When CdZnPbO4 in P2/m is calculated with DFT (r2SCAN), the volume is 12.9 Å³/atom.
When V₄C₂AsSe in P6̄m2, no. 187 is calculated with DFT-PBEsol, the volume is 11.7 Å³/atom.